1. O_i in a-In-Zn-O (In:Zn = 5:1), E_F at the CBM, referenced to ½O2: DD-PBE0 (remark: a learned potential made the glass; not checked against measurements, and a related check on crystals missed) root-mean-square deviation of the formation energy from its site average, charge 0 0.21 eV, root-mean-square deviation of the formation energy from its site average, charge -2 0.29 eV
2. LiMg2Ga (space group Fm-3m), relaxed using the r2SCAN functional: PBEsol + Boltzmann transport with a constant relaxation time (remark: the same calculation in r2SCAN missed its lab check on Hall coefficients for a constant mean free path) low-field Hall coefficient R_0 at T = 295 K 4.16 ×10⁻¹⁰ m³/C
3. Cl substituting for one Si atom at a depth of 2.8 Å in Si/Ti-terminated C54-TiSi2(131), a < b < c setting: rev-vdW-DF2 (remark: this method missed its lab check on pure metals) energy to replace one silicon atom with chlorine, referred to gaseous HCl less half a molecule of H2 and to solid silicon 1.57 eV, E_seg (vs. equivalent site 4.6 Å deep, negative when this site is preferred) 0.02 eV
4. monoclinic Ga2O3, Cu on the Ga site, charge +1, spin 3/2, on the Ga site with 6 O at a mean 2.00 Å, about Cs symmetry, nucleus: Ga with 4 O at 1.81 to 1.93 Å, 3.48 Å from the atom with the most spin, mean of 2 alike: r2SCAN on HSE06 geometries (remark: the isotropic part lacks core polarization; in a test radical the isotropic part was over 25% off the all-electron value) Fermi contact term for ⁶⁹Ga -20.0 MHz, ⁶⁹Ga anisotropic hyperfine parameter b (A∥ = a + 2b) 0.32 MHz
5. F⁻-induced Ti–O bond scission in the TiO2 model cluster Ti(OH)2F-OTi(OH)3 in water, with 3 extra explicit water molecules and 1 M etchant, route where the new group first attaches to the metal: LC-ωPBE-D3(BJ)/SMD//B3LYP-D4 (remark: this method missed its lab check; includes the metal's uptake of water; the metal may hold too few waters; forms with a further bridge, which can be much lower, were left out) reactant-complex free energy at 25 °C, referenced to the free reactants 1.8 kJ mol⁻¹, first transition-state free energy referenced to the reactants at infinite separation (titanium–fluorine bond formation, 25 °C) 24.8 kJ mol⁻¹, Gibbs free energy at 25 °C of intermediate Int1 (after the metal binds a new ligand other than water, before bond cleavage) referenced to the infinitely separated reactants -27.8 kJ mol⁻¹, TS2 free energy referenced to the free reactants (H-transfer step, T = 25 °C) 5.8 kJ mol⁻¹, Gibbs free energy of the second intermediate (bond intact, new non-water ligand on the metal) relative to the separated reactants at 25 °C -8.8 kJ mol⁻¹, relative Gibbs energy of TS3 (Ti-O scission, 25 °C, separated reactants = 0) 16.5 kJ mol⁻¹
6. CF3 on α-quartz SiO2(0001) with 9.7 geminal silanols per nm², molecular adsorption, coverage 0.70 nm⁻²: HSE06-D3//r2SCAN+rVV10 (remark: the same calculation in r2SCAN+rVV10 missed its lab check) E_slab+ads − E_slab − E_ads,free -0.14 eV
7. a free-standing (100) film of 6 cation layers cut from polar orthorhombic (Pca21) ZrO2, polar axis c, with 1 × (O replaced by 2 F) on each face per 26 Å² cell: one-shot HSE06 on r2SCAN+rVV10 orbitals and geometries (remark: not checked against measurements; the k-mesh can miss a band edge) IP (average of both sides) 9.06 eV, electron affinity χ (two-surface average) 3.25 eV, computed electronic band gap (counting any surface states) 5.82 eV
8. decomposition of adsorbed CH3C(CH3)(O)NC(CH3)N to adsorbed CH3C(CH3)O and adsorbed CH3C(N)N on the Cu(111) surface: rev-vdW-DF2 (remark: this method missed its lab check; the top lies below the separated reactants or products) transition-state energy relative to the adsorbed reactant 0.97 eV